Computed values

Compound; Space group; Case; Method; Remark; Result
MnCu5; P2/m, monoclinic; (001) facet, 6.3 Å thick film; DFT (PBE); -; "electronic density of states near the Fermi level (within about 0.2 eV) 0.474 states/eV per atom; spin polarization ratio near the Fermi energy -20.49 %; largest single-site spin moment (m_max) 3.373 μB"
NaTiO2; R3m, rhombohedral; neutral vacant Ti site, 28-atom simulation cell; r2SCAN meta-GGA; -; "average outward displacement of the defect's nearest neighbors 0.178 angstrom; greatest distance moved by any host atom 0.491 angstrom"
HfSnO4; I41/a, tetragonal; -; DFT (PBEsol); -; frequency of the highest optical mode at Γ in the computed cell 711.3 1/cm
Zr3CuAu3Pb2; P-62m; -; SevenNet-l3i5 (machine-learned potential); doubtful: it relaxed to a cell whose proportions differ from the given one's by over 8%; "stiffness matrix element C11 -98.82 GPa; stiffness matrix element C12 286.9 GPa; stiffness matrix element C13 90.30 GPa; stiffness matrix element C33 110.9 GPa; stiffness matrix element C44 23.37 GPa; frequency of the highest optical mode at Γ in the computed cell 180.7 1/cm"
TaWS4; Pmma; -; PET-OMAD-S (machine-learned potential); doubtful: it includes the strain energy of another functional's geometry; formation enthalpy -1.0 eV/atom
ordered In0.25Al0.5Ga0.25As0.75Sb0.25; Cm, monoclinic; (010) facet, 10.4 Å thick film; DFT (PBEsol); -; electron affinity (EA) 4.3 eV
AuAg9In2; P4/mmm, tetragonal; neutral vacant In site, 24-atom supercell, elemental reference states; PET-MAD-S 1.6 (machine-learned potential); -; formation energy E_f 1.1 eV
HfNbS4; P2/m; -; PBE+D3(BJ); -; mean interlayer distance 5.727 angstrom
SrCu4As2; R-3m, rhombohedral; (10-10) facet, 4.9 Å thick film; r2SCAN meta-GGA; -; electronic density of states near the Fermi level (within about 0.2 eV) 0.575 states/eV per atom
W2MoGe2Si4; Imm2, orthorhombic; (010) facet, 19.6 Å thick film; DFT (PBE); -; work function 4.8 eV
Mo3FeAl2; P4mm, tetragonal; -; DFT (PBEsol); -; "electronic density of states near the Fermi level (within about 0.4 eV) 0.748 states/eV per atom; spin polarization ratio near the Fermi energy 3.97 %; largest single-site spin moment (m_max) 0.895 μB"
WVN2; P63/mmc; neutral N vacancy, 32-atom cell; DFT (PBE); -; electronic density of states near the Fermi level (within about 0.4 eV) 0.367 states/eV per atom